DFT results

PBE0-D3(BJ)//ωB97X-D3(BJ) run on gas-phase dissociative electron attachment e⁻ + PH2(SMe) → PH2 + SMe⁻ (remark: not checked against measurements) finished: 0 K thermochemical threshold energy = 1.00 eV
B2GP-PLYP-D3(BJ)//ωB97X-D3(BJ) run on fragmentation of a free BeS molecule into Be⁺ + S⁻ by inelastic electron scattering (remark: not checked against measurements) finished: 0 K thermochemical threshold energy = 10.22 eV
PBE0-D3(BJ)//ωB97X-D3(BJ) run on gas-phase electron-impact dissociative ionization e + InF2 → InF⁺ + F + 2e (remark: not checked against measurements) finished: 0 K thermochemical threshold energy = 12.44 eV
CCSD(T)//ωB97X-D3(BJ) run on gas-phase dissociative electron attachment e⁻ + CHF=CH → CHF + CH⁻, parent molecule: 2-fluorovinyl radical (remark: not checked against measurements) finished: 0 K thermochemical threshold energy = 5.08 eV
ωB97M-V//ωB97X-D3(BJ) run on the gas-phase dissociative electron attachment e⁻ + PH2(NCO) → PH2 + NCO⁻ (remark: not checked against measurements) finished: 0 K thermochemical threshold energy = 0.11 eV
PBE0-D3(BJ)//ωB97X-D3(BJ) run on gas-phase ion-pair formation e⁻ + Ga(allyl)3 → Ga(allyl)2⁺ + allyl⁻ + e⁻ (remark: not checked against measurements) finished: 0 K thermochemical threshold energy = 7.86 eV
PBE0-D3(BJ)//ωB97X-D3(BJ) run on gas-phase ion-pair formation e⁻ + La(iPrCp)2 → La(iPrCp)⁺ (rearranged) + iPrCp⁻ + e⁻ (remark: not checked against measurements) finished: 0 K thermochemical threshold energy = 7.07 eV
B2GP-PLYP-D3(BJ)//ωB97X-D3(BJ) run on the gas-phase ion-pair formation e⁻ + BH2(NH3) → BH2⁻ + NH3⁺ + e⁻ (remark: not checked against measurements; a ground state's spin is unsure) finished: 0 K thermochemical threshold energy = 11.14 eV
B2GP-PLYP-D3(BJ)//ωB97X-D3(BJ) run on the gas-phase dissociative electron attachment e⁻ + AsH2(SiMe3) → AsH2 + SiMe3⁻ (remark: not checked against measurements) finished: 0 K thermochemical threshold energy = 2.17 eV
PBE0-D3(BJ)//ωB97X-D3(BJ) run on the gas-phase ion-pair formation e⁻ + nBuOH → CH3CH2CH2CHOH⁺ + H⁻ + e⁻, parent molecule: 1-butanol (remark: not checked against measurements) finished: 0 K thermochemical threshold energy = 9.72 eV
r2SCAN-D4//ωB97X-D3(BJ) run on gas-phase EI fragmentation pathway SiF4 + e⁻ → SiF3 + F⁺ + 2e⁻ (remark: not checked against measurements) finished: 0 K thermochemical threshold energy = 24.37 eV
PBE0-D3(BJ)//ωB97X-D3(BJ) run on the gas-phase dissociative ionization e⁻ + TiCpCl → TiCp⁺ + Cl + 2 e⁻ (remark: not checked against measurements) finished: 0 K thermochemical threshold energy = 10.94 eV